{"formula": "bare Ir(111)", "case": "ordered monolayer of the phosphonic acid C8H19O3P (R-PO(OH)2 → RPO3H* + ½ H2, R = octyl), 3.93 molecules per nm², 1 per cell", "xc": "rev-vdW-DF2", "remark": "this kind of calculation missed its lab check", "d_SAM (top uncoated-surface atom to top adsorbate atom, excl. H) [Å]": 9.8}
{"formula": "bare (111)-oriented silver surface", "case": "ordered monolayer of the thiol C10H5F17S (R-SH → RS* + ½ H2, R = 1H,1H,2H,2H-perfluorodecyl), 3.47 molecules per nm², 1 per cell", "xc": "rev-vdW-DF2", "remark": "this kind of calculation missed its lab check; without the metal adatoms that real thiolates bind", "d_SAM (top uncoated-surface atom to top adsorbate atom, excl. H) [Å]": 13.8}
{"formula": "(101) face of α-cristobalite (SiO2) bearing 4.9 single silanol groups per square nanometre", "case": "ordered monolayer of the silanetriol C8H20O3Si (O-H* + R-Si(OH)3 → O-Si(OH)2R* + H2O, R = octyl), 2.45 molecules per nm², 1 per cell", "xc": "rev-vdW-DF2", "remark": "this kind of calculation missed its lab check; the silanes aren't cross-linked", "d_SAM (top uncoated-surface atom to top adsorbate atom, excl. H) [Å]": 6.2}
{"formula": "bare (100)-oriented copper surface", "case": "ordered monolayer of the carboxylic acid C11H5F17O2 (R-COOH → RCOO* + ½ H2, R = 1H,1H,2H,2H-perfluorodecyl), 3.16 molecules per nm², 1 per cell", "xc": "rev-vdW-DF2", "remark": "this kind of calculation missed its lab check", "d_SAM (top uncoated-surface atom to top adsorbate atom, excl. H) [Å]": 14.0}
{"formula": "clean TiO2 anatase (101)", "case": "ordered monolayer of the thiol C18H38S (R-SH → RS* + H*, R = octadecyl, H* on a surface anion), 2.58 molecules per nm², 1 per cell", "xc": "rev-vdW-DF2", "remark": "this kind of calculation missed its lab check; protons moved, so the layer isn't quite the equation's product", "d_SAM (top uncoated-surface atom to top adsorbate atom, excl. H) [Å]": 12.0}
{"formula": "pristine (0001) face of the α polymorph of Al2O3", "case": "ordered monolayer of the phosphonic acid C18H39O3P (R-PO(OH)2 → RPO3H* + H*, R = octadecyl, H* on a surface anion), 5.11 molecules per nm², 1 per cell", "xc": "rev-vdW-DF2", "remark": "this kind of calculation missed its lab check; protons moved, so the layer isn't quite the equation's product; includes a rearrangement of the surface", "d_SAM (top uncoated-surface atom to top adsorbate atom, excl. H) [Å]": 22.9}
{"formula": "adsorbate-free Cu2O(111)", "case": "ordered monolayer of the phosphonic acid C18H39O3P (R-PO(OH)2 → RPO3H* + H*, R = octadecyl, H* on a surface anion), 4.84 molecules per nm², 3 per cell", "xc": "rev-vdW-DF2", "remark": "this kind of calculation missed its lab check; a non-stoichiometric surface may be more stable; not every molecule is bonded to the surface; protons moved, so the layer isn't quite the equation's product; includes a rearrangement of the surface", "d_SAM (top uncoated-surface atom to top adsorbate atom, excl. H) [Å]": 22.2}
{"formula": "bare (110)-oriented tungsten surface", "case": "ordered monolayer of the sulfonic acid C10H5F17O3S (R-SO3H → RSO3* + ½ H2, R = 1H,1H,2H,2H-perfluorodecyl), 2.36 molecules per nm², 1 per cell", "xc": "rev-vdW-DF2", "remark": "this kind of calculation missed its lab check", "d_SAM (top uncoated-surface atom to top adsorbate atom, excl. H) [Å]": 11.6}
{"formula": "bare monoclinic HfO2(-111)", "case": "ordered monolayer of the carboxylic acid C12H24O3 (R-COOH → RCOO* + H*, R = 11-hydroxyundecyl, H* on a surface anion), 4.58 molecules per nm², 2 per cell", "xc": "rev-vdW-DF2", "remark": "this kind of calculation missed its lab check", "d_SAM (top uncoated-surface atom to top adsorbate atom, excl. H) [Å]": 13.0}
{"formula": "bare Mo(110)", "case": "ordered monolayer of the thiol C6H6S (R-SH → RS* + ½ H2, R = phenyl), 4.09 molecules per nm², 2 per cell", "xc": "rev-vdW-DF2", "remark": "this kind of calculation missed its lab check", "d_SAM (top uncoated-surface atom to top adsorbate atom, excl. H) [Å]": 6.3}
{"formula": "bare (0001)-oriented cobalt surface", "case": "ordered monolayer of the phosphonic acid C12H27O3P (R-PO(OH)2 → RPO3* + H2, R = dodecyl), 4.76 molecules per nm², 1 per cell", "xc": "rev-vdW-DF2", "remark": "this kind of calculation missed its lab check", "d_SAM (top uncoated-surface atom to top adsorbate atom, excl. H) [Å]": 15.2}
{"formula": "bare TiN(100)", "case": "ordered monolayer of the thiol C11H24S (R-SH → RS* + ½ H2, R = undecyl), 3.2 molecules per nm², 2 per cell", "xc": "rev-vdW-DF2", "remark": "this kind of calculation missed its lab check", "d_SAM (top uncoated-surface atom to top adsorbate atom, excl. H) [Å]": 10.3}
{"formula": "bare (0001)-oriented ruthenium surface", "case": "ordered monolayer of the phosphonic acid C10H6F17O3P (R-PO(OH)2 → RPO3* + H2, R = 1H,1H,2H,2H-perfluorodecyl), 2.65 molecules per nm², 1 per cell", "xc": "rev-vdW-DF2", "remark": "this kind of calculation missed its lab check", "d_SAM (top uncoated-surface atom to top adsorbate atom, excl. H) [Å]": 12.9}
{"formula": "bare monoclinic WO3(001)", "case": "ordered monolayer of the thiol C6H5F9S (R-SH → RS* + H*, R = 1H,1H,2H,2H-perfluorohexyl, H* on a surface anion), 3.69 molecules per nm², 2 per cell", "xc": "rev-vdW-DF2", "remark": "this kind of calculation missed its lab check; protons moved, so the layer isn't quite the equation's product", "d_SAM (top uncoated-surface atom to top adsorbate atom, excl. H) [Å]": 8.0}
{"formula": "bare Ta(110)", "case": "ordered monolayer of the phosphonic acid C10H6F17O3P (R-PO(OH)2 → RPO3H* + ½ H2, R = 1H,1H,2H,2H-perfluorodecyl), 3.26 molecules per nm², 1 per cell", "xc": "rev-vdW-DF2", "remark": "this kind of calculation missed its lab check", "d_SAM (top uncoated-surface atom to top adsorbate atom, excl. H) [Å]": 14.6}
{"formula": "bare wurtzite ZnO(10-10)", "case": "ordered monolayer of the phosphonic acid C4H11O3P (R-PO(OH)2 → RPO3H* + H*, R = butyl, H* on a surface anion), 2.39 molecules per nm², 2 per cell", "xc": "rev-vdW-DF2", "remark": "this kind of calculation missed its lab check; protons moved, so the layer isn't quite the equation's product", "d_SAM (top uncoated-surface atom to top adsorbate atom, excl. H) [Å]": 5.7}